Relaxed structures from a DFT study of one Cl2 molecule in amorphous GeS2

They can include metastable forms, forms that only their symmetry keeps from distorting, and reference structures, such as a clean host or a free molecule. Many lattices were held, and may come from another functional. Learned potentials proposed many of the starting structures, and made any amorphous part.

A cell of the film with one added Cl2 (2 Cl, 34 Ge and 68 S atoms), relaxed in r2SCAN+rVV10:
104
Lattice="14.2272 -0.506 -0.2694 -0.4962 14.2241 -0.0402 -0.2698 -0.0432 13.937" pbc="T T T"
Ge 9.966 1.548 0.137
Ge 12.753 3.38 0.135
Ge 6.922 1.365 0.334
Ge 2.557 8.964 0.276
S 8.63 10.018 0.674
S 13.536 1.386 0.759
S 4.804 1.426 0.922
S -0.069 5.484 1.091
S 8.645 6.24 1.113
S 11.763 12.378 1.065
S 10.898 3.395 1.349
S 11.817 8.654 1.381
Ge 10.989 6.077 1.48
S 5.775 8.063 1.537
S 5.644 11.817 1.644
Ge 8.001 8.182 1.847
S 8.408 1.055 1.863
S 5.433 4.864 1.994
Ge -0.419 13.535 2.299
S 2.732 9.577 2.404
Ge 12.059 10.668 2.415
Ge 4.928 9.855 2.493
Ge 4.574 2.913 2.577
S 2.36 2.609 2.685
S -0.058 11.451 3.217
S 2.227 6.198 3.599
S 11.39 6.089 3.78
Ge 6.012 12.217 3.786
S 12.281 0.028 4.01
S 13.679 3.382 3.951
S 8.369 8.41 4.026
S 8.16 12.684 4.004
Ge 6.222 4.825 4.107
Ge 1.667 4.091 4.183
S 10.76 10.686 4.239
S 8.395 4.599 4.409
S 4.645 13.816 4.491
S 5.521 2.764 4.576
Cl 0.328 7.907 4.641
S 5.437 10.232 4.627
Ge 9.463 6.56 4.652
Ge 13.256 1.636 5.285
Ge 11.491 12.456 5.338
S 5.47 6.506 5.377
Cl 13.339 8.666 5.445
Ge 3.29 6.15 5.59
S 8.281 1.285 6.076
Ge 8.152 13.301 6.124
S 2.607 4.106 6.206
S 13.389 11.959 6.397
S 0.853 1.312 6.557
S 11.572 2.269 6.583
Ge 4.807 13.412 6.673
S 9.541 7.345 6.777
S 13.061 5.736 6.942
S 2.555 7.766 6.95
S 2.899 12.331 6.974
S 10.092 12.783 7.064
S 6.598 12.209 7.285
S 14.069 -0.524 7.493
S 7.013 4.035 7.675
Ge 7.185 1.833 7.912
Ge 12.427 3.837 7.916
S 5.116 0.974 8.01
Ge 11.244 6.54 7.958
S 5.808 8.238 8.292
Ge 3.823 7.389 8.734
S 10.698 4.645 9.065
S 3.823 5.205 9.156
S 0.847 10.982 9.163
Ge 2.721 12.19 9.18
S -0.145 3.291 9.262
S 12.056 8.171 9.299
S 8.658 9.183 9.43
Ge 5.927 4.583 9.55
S 8.475 1.296 9.687
S 4.682 11.492 10.01
S 2.664 -0.127 10.243
Ge 6.95 7.973 10.175
S 2.711 8.339 10.411
S 5.223 2.822 10.748
Ge 10.418 8.711 10.707
S 7.32 5.836 10.767
S 0.215 11.134 11.105
S 13.38 -0.134 11.187
Ge 7.056 1.716 11.323
Ge -0.254 4.078 11.314
S 0.11 6.253 11.263
Ge 4.171 9.747 11.282
Ge 0.505 13.321 11.469
S 11.935 3.266 11.927
S 6.066 8.87 12.006
S 10.986 10.446 12.021
S 9.866 7.303 12.355
S 6.538 -0.088 12.507
S 1.385 3.093 12.464
S 7.793 2.972 13.079
S 3.315 10.592 13.149
Ge 0.214 1.316 13.182
Ge 0.595 6.662 13.384
Ge 10.167 9.138 13.637
S 1.054 13.807 13.615
S 0.126 8.813 13.702
S 2.795 6.779 13.812

A cell of the film with one added Cl2 (2 Cl, 34 Ge and 68 S atoms), relaxed in r2SCAN+rVV10:
104
Lattice="14.2272 -0.506 -0.2694 -0.4962 14.2241 -0.0402 -0.2698 -0.0432 13.937" pbc="T T T"
Ge 9.839 1.666 -0.095
Ge 12.794 3.308 0.136
Ge 2.505 8.976 0.207
Ge 6.825 1.427 0.327
S 8.42 9.895 0.533
Cl 11.823 -0.412 0.632
Cl 9.903 12.265 0.718
S 13.788 1.386 0.796
S 4.769 1.368 1.104
S -0.119 5.498 1.085
S 8.627 6.211 1.103
S 10.922 3.281 1.297
S 11.76 8.643 1.284
Ge 10.995 6.1 1.472
S 5.676 8.045 1.57
S 5.611 11.835 1.617
S 8.437 1.052 1.714
Ge 7.917 8.116 1.843
S 5.415 4.857 2.019
S -0.342 12.199 2.198
S 2.701 9.514 2.39
Ge 4.915 9.889 2.493
Ge 4.548 2.933 2.678
S 2.341 2.623 2.777
Ge 12.54 10.201 2.81
S 2.089 6.258 3.607
S 11.396 6.2 3.784
Ge 1.169 11.381 3.788
Ge 6.011 12.27 3.754
S 13.605 3.442 3.898
S 10.726 10.875 3.905
S 12.05 0.182 3.998
S 8.346 8.466 3.985
S 8.146 12.773 3.979
Ge 6.188 4.901 4.14
Ge 1.596 4.162 4.196
S -0.262 9.615 4.348
S 8.372 4.679 4.423
S 4.671 13.892 4.447
Ge 9.453 6.633 4.648
S 5.41 10.295 4.618
S 5.487 2.861 4.684
Ge 13.132 1.711 5.231
Ge 11.442 12.535 5.188
S 5.392 6.601 5.352
Ge 3.2 6.228 5.54
S 8.315 1.337 6.125
S 13.396 11.975 6.111
Ge 8.158 13.347 6.122
S 2.509 4.213 6.236
S 0.776 1.369 6.409
S 11.55 2.415 6.622
Ge 4.813 13.457 6.624
S 9.522 7.427 6.765
S 2.483 7.906 6.841
S 13.073 5.897 6.894
S 2.931 12.313 6.876
S 10.094 12.703 6.988
S 6.593 12.251 7.262
S -0.623 14.173 7.534
S 6.92 4.097 7.607
Ge 7.139 1.901 7.914
Ge 12.48 3.981 7.892
Ge 11.249 6.659 7.936
S 5.081 1.005 7.964
S 5.711 8.383 8.247
Ge 3.716 7.537 8.656
S 10.778 4.781 9.093
S 3.722 5.356 9.075
S 0.774 11.082 9.086
Ge 2.673 12.249 9.072
S -0.074 3.422 9.205
S 12.014 8.322 9.262
S 8.579 9.251 9.412
Ge 5.811 4.676 9.458
S 8.36 1.478 9.758
S 2.625 -0.019 10.021
S 4.592 11.585 10.024
Ge 6.856 8.038 10.119
S 2.583 8.448 10.344
S 5.026 2.924 10.612
S 7.246 5.897 10.664
Ge 10.355 8.774 10.672
S 0.271 11.23 11.067
S 13.477 -0.028 11.184
Ge 4.072 9.809 11.239
Ge 6.845 1.879 11.325
Ge -0.22 4.123 11.287
S -0.043 6.324 11.278
Ge 0.593 13.422 11.388
S 12.016 3.107 11.92
S 5.938 8.876 11.961
S 10.864 10.52 11.987
S 9.859 7.334 12.303
S 1.475 3.226 12.423
S 6.347 0.041 12.459
Ge 0.4 1.381 13.139
S 7.465 3.156 13.097
S 3.275 10.624 13.156
Ge 0.516 6.689 13.38
S 1.293 13.916 13.463
Ge 10.079 9.186 13.591
S 0.068 8.851 13.704
S 2.733 6.797 13.753

A cell of the film with one added Cl2 (2 Cl, 34 Ge and 68 S atoms), relaxed in r2SCAN+rVV10:
104
Lattice="14.2272 -0.506 -0.2694 -0.4962 14.2241 -0.0402 -0.2698 -0.0432 13.937" pbc="T T T"
Ge 12.733 3.531 0.136
Ge 10.048 1.605 0.171
Ge 2.527 8.991 0.219
Ge 7.009 1.303 0.354
S 13.553 1.565 0.826
S 8.554 10.094 0.764
S 4.884 1.333 0.911
S -0.107 5.664 1.039
S 11.686 12.481 1.068
S 8.665 6.328 1.166
S 11.828 8.766 1.291
S 10.885 3.526 1.352
Ge 11.016 6.22 1.521
S 5.723 8.05 1.553
S 5.503 11.793 1.73
S 8.505 1.014 1.881
S 5.561 4.773 1.924
Ge 7.941 8.234 1.916
Ge -0.509 13.663 2.314
S 2.615 9.537 2.367
Ge 12.04 10.753 2.38
Ge 4.646 2.85 2.536
Ge 4.812 9.802 2.525
S 2.431 2.547 2.633
S -0.082 11.565 3.177
S 2.249 6.13 3.583
S 11.463 6.317 3.818
S 13.73 3.384 3.932
Ge 5.89 12.124 3.882
S 12.24 0.038 4.032
Ge 6.357 4.736 4.037
S 8.059 12.522 4.038
Ge 1.731 4.034 4.133
S 8.309 8.433 4.097
S 10.8 10.667 4.237
S 8.538 4.596 4.378
S 5.655 2.672 4.502
Ge 9.491 6.617 4.682
S 5.29 10.124 4.673
S 4.536 13.699 4.67
Ge 13.242 1.667 5.27
S 5.572 6.393 5.311
Ge 11.491 12.444 5.354
Ge 3.392 6.02 5.495
Cl -0.432 9.209 5.916
S 8.261 1.135 6.096
S 2.716 3.984 6.136
Ge 8.111 13.153 6.155
S 13.415 12.027 6.39
S 11.554 2.33 6.544
S 0.829 1.379 6.57
S 9.519 7.366 6.818
S 2.653 7.647 6.822
Ge 4.747 13.234 6.833
S 13.054 5.803 6.96
S 10.075 12.687 7.079
S 2.863 12.09 7.2
S 6.589 12.059 7.361
S 14.056 -0.469 7.502
S 7.016 3.886 7.611
Cl 0.358 9.747 7.774
Ge 7.187 1.697 7.935
Ge 12.422 3.88 7.89
Ge 11.227 6.572 7.996
S 5.125 0.829 8.137
S 5.887 8.216 8.2
Ge 3.924 7.325 8.603
S 10.684 4.646 9.047
S 3.906 5.162 9.12
S -0.149 3.332 9.237
S 11.999 8.178 9.393
S 8.616 9.255 9.418
Ge 2.733 12.089 9.422
Ge 6.001 4.512 9.493
S 8.527 1.255 9.698
Ge 6.989 7.917 10.1
S 1.123 10.596 10.141
S 4.769 11.503 10.144
S 2.841 8.313 10.283
S 2.191 14.083 10.259
S -0.522 11.764 10.516
S 7.469 5.784 10.605
Ge 10.333 8.769 10.735
S 5.294 2.805 10.767
S 13.323 0.168 11.212
S 0.105 6.311 11.157
Ge 7.123 1.683 11.345
Ge -0.266 4.144 11.282
Ge 4.286 9.67 11.301
Ge 0.37 13.555 11.436
S 11.925 3.375 11.925
S 6.106 8.663 12.005
S 10.83 10.54 12.025
S 9.749 7.384 12.39
S 6.642 -0.137 12.517
S 1.387 3.234 12.484
S 7.834 2.947 13.104
S 3.372 10.569 13.113
Ge 0.203 1.486 13.248
Ge 0.56 6.755 13.271
S 0.14 8.934 13.479
S 0.953 13.892 13.606
S 2.753 6.813 13.737
Ge 10.053 9.229 13.652

A cell of the film with one added Cl2 (2 Cl, 34 Ge and 68 S atoms), relaxed in r2SCAN+rVV10:
104
Lattice="14.2272 -0.506 -0.2694 -0.4962 14.2241 -0.0402 -0.2698 -0.0432 13.937" pbc="T T T"
Ge 9.88 1.51 0.071
Ge 12.734 3.248 0.155
Ge 2.501 8.956 0.23
Ge 6.764 1.392 0.275
S 13.534 1.217 0.681
S 8.636 10 0.673
S 4.682 1.515 0.977
S -0.141 5.427 1.108
S 8.626 6.253 1.153
S 10.868 3.291 1.352
S 11.845 8.506 1.395
S 5.746 8.104 1.543
Ge 10.974 6.015 1.562
S 5.604 11.86 1.614
S 8.279 0.964 1.749
Ge 7.985 8.197 1.875
S 5.362 4.935 2.017
S -0.343 12.156 2.079
S 2.714 9.516 2.406
Ge 4.925 9.907 2.484
Ge 4.479 3.004 2.631
S 2.27 2.695 2.734
Ge 12.576 10.185 2.789
S 2.036 6.317 3.635
S 10.727 10.962 3.748
Ge 1.184 11.475 3.716
Ge 6.001 12.277 3.753
S 12.051 0.21 3.937
S 13.567 3.481 3.895
S 11.355 6.131 3.879
S 8.35 8.487 4.046
S 8.145 12.735 3.98
Ge 6.143 4.927 4.131
Ge 1.555 4.211 4.191
S 8.32 4.688 4.43
S -0.219 9.726 4.415
S 4.676 13.909 4.442
S 5.428 2.878 4.632
S 5.4 10.306 4.615
Ge 9.413 6.631 4.701
Ge 11.444 12.557 5.12
Ge 13.112 1.733 5.201
S 5.364 6.617 5.364
Ge 3.172 6.259 5.553
S 13.404 12.001 6.05
S 8.296 1.34 6.057
Ge 8.164 13.355 6.107
S 2.48 4.237 6.227
S 0.759 1.398 6.381
S 11.539 2.392 6.623
Ge 4.813 13.472 6.617
S 9.481 7.414 6.829
S 13.041 5.89 6.912
S 2.504 7.926 6.894
S 2.959 12.283 6.87
S 10.117 12.721 6.942
S 6.6 12.286 7.273
S -0.636 14.19 7.495
S 6.987 4.103 7.61
S 5.056 1.049 7.912
Ge 7.134 1.899 7.856
Ge 12.461 3.965 7.894
Ge 11.218 6.632 7.971
S 5.776 8.387 8.279
Ge 3.779 7.53 8.674
S 10.749 4.735 9.096
S 3.79 5.341 9.055
S 0.804 11.047 9.069
Ge 2.716 12.197 9.066
S -0.077 3.455 9.222
S 12.022 8.251 9.321
Ge 5.883 4.685 9.463
S 8.641 9.303 9.528
S 8.341 1.323 9.662
S 2.696 -0.062 10.022
S 4.633 11.538 10.022
Ge 6.91 8.063 10.164
S 2.646 8.407 10.383
S 5.112 2.954 10.657
S 7.297 5.913 10.683
Ge 10.4 8.71 10.77
S 13.58 0.081 10.949
S 0.262 11.223 11.037
Ge 6.876 1.755 11.255
Ge -0.277 4.144 11.31
S -0.034 6.335 11.315
Ge 4.114 9.785 11.278
Ge 0.621 13.407 11.343
Cl 10.602 13.555 11.487
S 11.943 3.175 11.925
Cl 8.626 13.1 11.941
S 5.994 8.895 12.013
S 11.095 10.353 12.126
S 6.105 0.021 12.42
S 9.822 7.271 12.383
S 1.398 3.227 12.472
S 7.688 2.949 13.021
Ge 0.302 1.375 13.117
S 3.265 10.609 13.167
Ge 0.499 6.659 13.431
S 1.175 13.891 13.451
S 0.067 8.832 13.731
Ge 10.181 9.08 13.699
S 2.72 6.772 13.805

A cell of the film with one added Cl2 (2 Cl, 34 Ge and 68 S atoms), relaxed in r2SCAN+rVV10:
104
Lattice="14.2272 -0.506 -0.2694 -0.4962 14.2241 -0.0402 -0.2698 -0.0432 13.937" pbc="T T T"
Ge 12.81 3.411 -0.039
Ge 2.514 8.924 0.176
Ge 7.405 1.129 0.361
S 13.191 1.23 0.446
S 8.594 10.159 0.781
Cl 3.603 13.833 0.777
S 0.261 5.228 0.886
S 9.276 0.173 0.964
S 10.91 3.476 1.06
S 8.758 6.394 1.185
S 11.948 8.764 1.217
Ge 11.118 6.218 1.539
S 5.769 8.12 1.589
S 5.426 11.844 1.697
Ge 8.007 8.295 1.93
S 5.487 4.896 2.12
S 6.489 1.397 2.343
S 2.63 9.444 2.379
S -0.264 12.281 2.431
Ge 4.831 9.851 2.568
S 2.639 2.478 2.772
Ge 4.851 2.896 2.84
Ge 12.535 10.255 2.854
S 13.8 3.298 3.545
S 2.208 6.188 3.554
S 10.628 10.995 3.713
S 12.01 0.167 3.802
Ge 5.82 12.329 3.838
S 11.429 6.317 3.851
S 7.956 12.884 3.949
Ge 1.157 11.306 3.986
Ge 1.775 4.066 4.11
S 8.297 8.531 4.113
Ge 6.216 5.044 4.253
S 8.397 4.77 4.539
S -0.379 9.609 4.463
S 4.506 13.95 4.59
Ge 9.475 6.722 4.714
S 5.292 10.324 4.691
Ge 13.174 1.694 4.96
S 5.386 3.123 4.981
Ge 11.347 12.591 5.075
S 5.352 6.742 5.407
Ge 3.175 6.232 5.565
S 13.246 11.978 6.093
Ge 8.05 13.418 6.105
S 0.755 1.305 6.211
S 8.229 1.405 6.172
S 11.555 2.498 6.248
S 2.4 4.24 6.256
S 9.581 7.544 6.819
Ge 4.713 13.502 6.757
S 2.452 7.91 6.882
S 2.827 12.376 6.942
S 10.015 12.764 6.887
S 13.083 5.935 6.962
S 13.987 -0.493 7.184
S 6.532 12.31 7.304
Ge 12.428 3.929 7.699
S 6.989 4.134 7.758
Ge 7.086 1.919 7.993
Ge 11.203 6.593 7.984
S 5.007 1.064 8.094
S 5.721 8.466 8.284
Ge 3.741 7.567 8.67
S 10.639 4.596 8.852
S 0.738 10.856 8.859
S -0.214 3.26 9.006
S 3.763 5.375 9.043
Ge 2.507 12.192 9.119
S 8.609 9.333 9.427
S 11.995 8.08 9.479
Ge 5.838 4.752 9.559
S 8.318 1.395 9.794
S 4.489 11.681 10.033
S 1.773 14.045 10.083
Ge 6.86 8.175 10.167
S 2.662 8.461 10.401
S 12.924 -0.161 10.728
S -0.179 11.004 10.68
S 5.095 3.055 10.819
S 7.187 6.041 10.789
Ge 10.316 8.809 10.751
S 0.599 6.032 11.036
Ge -0.232 3.99 11.085
Ge -0.022 13.181 11.09
Ge 4.086 9.898 11.279
Ge 6.869 1.864 11.405
S 11.98 3.605 11.752
S 6.025 9.127 12
S 10.889 10.592 12.015
S 1.186 2.688 12.193
S 9.703 7.478 12.434
S 6.199 0.071 12.517
Ge -0.238 1.061 12.843
S 7.813 2.968 13.148
S 3.142 10.668 13.141
Ge 0.798 6.504 13.19
S 0.252 13.363 13.283
Ge 10.047 1.608 13.422
S 0.14 8.619 13.478
Ge 10.104 9.319 13.679
Cl 3.285 1.286 13.84
S 2.956 6.802 13.751

A cell of the film with one added Cl2 (2 Cl, 34 Ge and 68 S atoms), relaxed in r2SCAN+rVV10:
104
Lattice="14.2272 -0.506 -0.2694 -0.4962 14.2241 -0.0402 -0.2698 -0.0432 13.937" pbc="T T T"
Ge 10.086 1.838 -0.052
Ge 12.753 3.452 0.037
Ge 2.551 8.825 0.254
S 13.121 1.281 0.515
Ge 7.218 1.294 0.571
S 8.562 10.213 0.747
S 0.196 5.28 0.945
S 8.784 6.449 1.131
S 11.975 8.89 1.127
S 10.951 3.633 1.288
Ge 11.149 6.323 1.479
S 5.307 1.02 1.648
S 5.78 8.099 1.586
S 8.953 0.926 1.802
S 5.446 11.828 1.772
Ge 8.009 8.331 1.889
S 5.614 4.751 2.066
S 2.665 9.387 2.432
S -0.172 12.337 2.451
Ge 4.865 9.83 2.591
S 2.554 2.523 2.73
Ge 4.77 2.845 2.809
Ge 12.589 10.318 2.804
S 2.244 6.171 3.578
S 13.745 3.399 3.68
S 10.671 11.033 3.651
S 11.461 6.447 3.794
S 11.999 0.196 3.872
Ge 5.847 12.246 3.912
Ge 1.212 11.291 3.993
Ge 1.736 4.066 4.124
S 8.307 8.569 4.07
S 7.999 12.707 4.063
Ge 6.306 4.925 4.214
S -0.367 9.625 4.415
S 8.497 4.768 4.483
Ge 9.499 6.771 4.669
S 5.259 10.25 4.739
S 4.641 13.929 4.697
S 5.561 2.94 4.872
Ge 13.118 1.749 5.045
Ge 11.374 12.569 5.086
S 5.441 6.616 5.386
Ge 3.262 6.148 5.561
S 13.302 11.989 6.061
S 2.526 4.136 6.221
Ge 8.097 13.273 6.204
S 8.3 1.268 6.263
S 0.694 1.378 6.317
S 11.472 2.554 6.297
S 9.56 7.596 6.773
S 13.045 5.98 6.94
S 2.503 7.798 6.89
S 10.084 12.636 6.936
Ge 4.795 13.419 6.857
S 2.87 12.329 6.978
S 13.928 -0.499 7.199
S 6.582 12.178 7.412
S 6.992 4.049 7.684
Ge 12.352 4.003 7.728
Ge 11.191 6.698 7.969
Ge 7.194 1.864 8.081
S 5.144 0.941 8.259
S 5.722 8.424 8.257
Ge 3.777 7.476 8.688
S 13.894 2.807 8.799
S 10.61 4.735 8.907
S 0.694 10.8 8.957
S 3.84 5.293 9.098
Ge 2.46 12.149 9.142
S 12 8.232 9.408
S 8.603 9.377 9.365
Ge 5.944 4.695 9.537
S 8.531 1.591 9.88
S 1.645 14.046 9.952
Ge 6.915 8.139 10.106
S 4.436 11.655 10.095
S 2.678 8.379 10.407
S 12.848 -0.121 10.713
S 7.343 6.009 10.682
Ge 10.319 8.92 10.702
S 5.244 2.987 10.818
S -0.154 11.028 10.803
Ge 13.829 3.545 10.872
S 0.415 6.1 11.08
Ge -0.078 13.237 11.112
Ge 4.116 9.809 11.269
Ge 7.087 1.944 11.528
S 11.821 3.614 11.851
S 6.061 9.023 11.957
S 10.815 10.722 11.966
S 1.031 2.788 12.261
S 9.739 7.568 12.38
S 6.907 0.023 12.607
Ge 13.844 0.626 12.586
Cl 3.587 1.05 12.702
Cl 3.3 13.338 13.077
Ge 0.745 6.506 13.227
S 3.306 10.499 13.229
S 0.14 13.472 13.316
S 7.621 3.171 13.379
S 0.181 8.643 13.532
Ge 10.084 9.419 13.632
S 2.921 6.696 13.772

A cell of the film with one added Cl2 (2 Cl, 34 Ge and 68 S atoms), relaxed in r2SCAN+rVV10:
104
Lattice="13.929 0.1517 0.3745 0.147 13.489 0.2666 0.3714 0.2651 14.7419" pbc="T T T"
S 8.324 0.531 0.354
Ge 8.719 6.372 0.498
Ge 6.314 1.292 0.709
S 3.114 2.805 0.948
S 12.101 2.135 1.006
S 1.329 10.813 0.959
S 10.039 7.848 1.54
S 4.673 5.802 1.708
Ge 2.621 6.666 1.782
S 13.143 8.365 2.16
S 8.202 5.137 2.284
S 1.16 0.731 2.614
Ge 0.903 9.398 2.621
S 1.231 5.149 2.651
Ge 12.884 1.042 2.798
S 5.776 1.77 2.824
S 11.927 12.598 2.8
S 11.768 5.013 2.873
Cl 9.181 1.861 2.98
Ge 9.936 6.261 3.119
S 2.789 8.36 3.216
S 7.136 8.778 3.345
Ge 13.327 6.5 3.358
S 8.116 12.372 4.12
S 4.829 11.663 4.189
S 10.72 9.808 4.273
Ge 6.162 13.457 4.33
S 6.013 7.446 4.442
S 3.179 3.045 4.487
S 0.453 10.542 4.499
Ge 6.801 10.634 4.531
Ge 1.474 1.634 4.636
Ge 12.281 11.352 4.604
Cl 8.897 2.854 4.719
S 12.128 1.768 4.789
S 9.586 6.757 5.268
S 13.593 3.014 5.476
S 13.291 7.134 5.497
Ge 11.313 8.131 5.593
S 5.852 0.978 6.07
S 2.187 13.323 6.091
S 5.521 4.679 6.22
Ge 3.46 3.857 6.535
S 11.719 12.403 6.516
Ge 6.234 8.09 6.605
S 7.247 10.049 6.648
S 1.976 5.51 6.818
Ge 3.849 0.516 6.932
S 4.117 8.612 7.171
S 11.301 8.599 7.771
S 9.565 3.856 7.869
Ge 11.608 10.775 8.024
S 3.256 2.32 8.138
S 7.446 6.906 8.083
Ge 3.097 6.922 8.154
Ge 6.09 5.16 8.316
S 4.506 12.127 8.261
S 8.32 0.435 9.09
S 13.687 10.825 9.089
S 11.942 0.759 9.297
S 12.715 4.46 9.321
S 1.474 7.939 9.333
Ge 8.492 2.619 9.397
S 4.351 5.755 9.555
S 10.082 11.005 9.584
S 6.438 3.414 9.654
Ge 10.557 4.588 9.742
Ge 13.712 12.861 9.732
Ge 3.139 11.806 9.981
S 1.572 13.474 10.264
S 1.7 4.556 10.419
S 9.83 6.591 10.364
Ge 10.261 13.079 10.417
Ge 2.56 9.454 10.574
S 4.579 8.682 10.986
S 9.786 3.025 11.154
Ge 13.501 4.594 11.416
S 7.475 10.2 11.671
S 4.41 12.339 11.759
S 3.768 2.214 12.055
Ge 5.322 10.356 12.245
S 12.892 2.617 12.313
Ge 2.712 4.153 12.345
S 13.042 6.6 12.289
Ge 10.819 6.779 12.365
S 1.363 9.988 12.404
S 10.546 13.022 12.555
S 4.329 5.571 12.898
S 10.638 8.931 12.907
Ge 8.52 9.43 13.52
Ge 8.278 12.89 13.465
S 10.137 5.263 13.845
S 1.124 4.366 13.912
S 1.439 0.556 14.044
Ge 3.495 1.481 14.131
Ge 14.078 2.531 14.21
S 7.394 7.617 14.196
Ge 2.621 9.646 14.24
S 6.821 3.557 14.418
S 4.835 10.015 14.386
S 2.141 7.511 14.552
Ge 4.881 4.543 14.812
S 5.284 13.571 14.911
S 8.655 11.058 14.952

A cell of the film with one added Cl2 (2 Cl, 34 Ge and 68 S atoms), relaxed in r2SCAN+rVV10:
104
Lattice="13.929 0.1517 0.3745 0.147 13.489 0.2666 0.3714 0.2651 14.7419" pbc="T T T"
S 8.303 0.454 0.322
Ge 8.77 6.322 0.498
Ge 6.333 1.266 0.699
S 12.063 2.103 0.983
S 3.134 2.801 0.986
S 1.392 10.827 0.959
S 10.03 7.822 1.577
S 4.718 5.792 1.733
Ge 2.675 6.681 1.798
S 13.165 8.388 2.142
S 8.284 5.026 2.251
S 1.136 0.71 2.575
Ge 0.928 9.41 2.608
Ge 12.863 0.977 2.727
S 1.272 5.176 2.665
S 5.951 1.833 2.826
S 11.838 5.015 2.841
S 11.878 12.55 2.78
Ge 9.971 6.201 3.123
S 2.816 8.382 3.227
Ge 13.363 6.526 3.34
S 7.239 8.864 3.396
S 4.883 11.718 4.151
S 10.707 9.78 4.267
S 8.164 12.469 4.278
S 6.017 7.558 4.405
Ge 6.186 13.526 4.362
S 3.11 3.011 4.488
S 0.454 10.555 4.48
Ge 1.397 1.613 4.605
Ge 6.85 10.708 4.59
Ge 12.269 11.32 4.594
S 12.104 1.656 4.745
Cl 9.519 2.832 4.753
Cl 7.687 3.626 5.259
S 9.621 6.693 5.272
S 13.5 2.99 5.421
S 13.313 7.155 5.481
Ge 11.315 8.107 5.586
S 5.743 1.031 6.093
S 2.073 13.319 6.096
S 5.293 4.83 6.158
Ge 3.312 3.839 6.541
S 11.708 12.367 6.508
Ge 6.2 8.107 6.598
S 7.195 10.074 6.715
Ge 3.752 0.497 6.922
S 1.837 5.48 6.906
S 4.061 8.56 7.141
S 11.297 8.577 7.767
S 9.649 3.999 7.914
S 7.434 6.859 8.011
Ge 11.615 10.751 8.025
S 3.163 2.299 8.142
Ge 6.048 5.144 8.242
Ge 3.058 6.886 8.174
S 4.414 12.081 8.198
S 8.414 0.478 8.962
S 13.704 10.817 9.074
S 11.982 0.765 9.291
Ge 8.543 2.664 9.316
S 6.41 3.288 9.402
S 12.712 4.506 9.393
S 1.459 7.922 9.364
S 4.352 5.719 9.545
S 10.104 11.006 9.593
Ge 13.732 12.85 9.73
Ge 10.556 4.652 9.832
Ge 3.144 11.773 9.988
S 1.582 13.433 10.31
S 9.864 6.669 10.439
Ge 10.277 13.099 10.386
S 1.724 4.543 10.46
Ge 2.567 9.43 10.591
S 4.581 8.64 10.985
S 9.69 3.075 11.174
Ge 13.527 4.641 11.463
S 7.508 10.091 11.633
S 4.486 12.311 11.71
S 3.79 2.207 12.093
Ge 5.368 10.315 12.217
S 12.875 2.664 12.329
S 13.118 6.661 12.323
Ge 2.729 4.144 12.384
Ge 10.897 6.838 12.41
S 1.39 9.986 12.425
S 10.507 13.075 12.528
S 4.341 5.566 12.93
S 10.687 8.97 12.994
Ge 8.219 12.889 13.42
Ge 8.533 9.4 13.522
S 10.262 5.268 13.854
S 1.425 0.565 14.039
S 1.136 4.361 13.952
Ge 3.491 1.478 14.165
Ge 14.066 2.542 14.212
S 7.447 7.55 14.182
Ge 2.673 9.649 14.243
S 6.827 3.53 14.399
S 4.886 10.011 14.368
S 2.185 7.519 14.572
Ge 4.906 4.53 14.837
S 8.59 11.053 14.923
S 5.253 13.554 14.977

A cell of the film with one added Cl2 (2 Cl, 34 Ge and 68 S atoms), relaxed in r2SCAN+rVV10:
104
Lattice="13.929 0.1517 0.3745 0.147 13.489 0.2666 0.3714 0.2651 14.7419" pbc="T T T"
S 8.147 0.332 0.39
S 4.748 13.309 0.42
Ge 8.805 6.242 0.508
Ge 6.245 1.278 0.786
S 11.999 2.158 1.017
S 1.535 10.821 1.017
S 3.078 2.854 1.064
S 10.079 7.768 1.54
S 4.756 5.773 1.81
Ge 2.727 6.683 1.947
S 13.218 8.414 2.207
S 8.371 4.963 2.301
S 1.057 0.755 2.674
Ge 0.983 9.441 2.671
Ge 12.79 1.078 2.811
S 1.305 5.199 2.808
S 11.861 12.618 2.808
S 5.979 1.894 2.917
S 11.905 5.042 2.927
Ge 10.023 6.209 3.137
Ge 13.407 6.572 3.442
S 2.845 8.4 3.359
S 7.228 8.895 3.387
S 4.883 11.759 4.166
S 10.716 9.82 4.265
S 8.165 12.491 4.287
S 6.055 7.555 4.42
Ge 6.192 13.555 4.412
S 3.095 2.989 4.535
S 0.459 10.62 4.509
Ge 6.846 10.735 4.591
Ge 12.266 11.369 4.613
Ge 1.358 1.619 4.715
S 11.982 1.805 4.79
S 9.612 6.747 5.262
S 13.463 3.004 5.537
S 13.304 7.221 5.574
Ge 11.3 8.163 5.615
S 5.799 1.029 6.155
S 5.424 4.743 6.16
S 2.125 13.316 6.155
S 11.723 12.427 6.53
Ge 3.398 3.862 6.555
Ge 6.21 8.141 6.607
S 7.201 10.109 6.713
S 1.911 5.506 6.87
Ge 3.786 0.531 6.987
S 4.076 8.6 7.152
S 9.625 4.009 7.725
S 11.196 8.644 7.784
S 7.431 6.92 8.041
Ge 11.574 10.811 8.053
S 3.204 2.344 8.18
Ge 6.066 5.179 8.245
Ge 3.081 6.911 8.172
S 4.477 12.147 8.307
S 8.422 0.532 8.675
S 13.637 10.794 9.129
Ge 8.546 2.683 9.169
S 12.759 4.478 9.287
S 11.942 0.733 9.375
S 1.498 7.932 9.395
S 6.468 3.389 9.489
S 4.361 5.741 9.544
Ge 10.586 4.648 9.645
S 10.047 11.048 9.628
Ge 13.64 12.78 9.997
Ge 3.152 11.791 10.056
Ge 10.117 13.176 10.323
S 9.865 6.629 10.352
S 1.578 13.436 10.36
S 1.729 4.513 10.468
Ge 2.65 9.412 10.616
S 9.777 3.055 10.983
S 4.684 8.654 10.951
Ge 13.511 4.578 11.392
S 7.564 10.055 11.672
S 4.498 12.297 11.799
Cl 12.729 11.4 12.054
S 3.733 2.186 12.187
Ge 5.42 10.308 12.239
S 12.858 2.627 12.322
S 13.074 6.581 12.268
Ge 2.686 4.139 12.428
Ge 10.855 6.716 12.352
S 1.546 9.886 12.514
S 10.021 13.463 12.452
S 4.309 5.558 12.96
S 10.673 8.832 12.985
Ge 7.944 12.744 13.547
Ge 8.552 9.316 13.558
S 10.206 5.162 13.813
S 1.083 4.38 13.981
Cl 12.74 11.991 13.974
S 1.346 0.589 14.142
Ge 14.003 2.566 14.244
S 7.453 7.481 14.245
Ge 3.401 1.504 14.272
Ge 2.813 9.601 14.336
S 6.77 3.505 14.432
S 5.021 9.949 14.403
S 2.257 7.501 14.715
Ge 4.869 4.545 14.888
S 8.718 10.965 14.953
